Calculated properties

At the r²SCAN level, an O vacancy near the interface of monoclinic HfO2(001) on amorphous SiO2 (0.6 Å from interface 2 in a-SiO2, coordinated by 1 Hf and 1 Si) (remark: one site in one model; the same calculation in HSE06 missed its lab check) shows an ε(0/-1) − E_VBM (monoclinic HfO2) of 4.46 eV.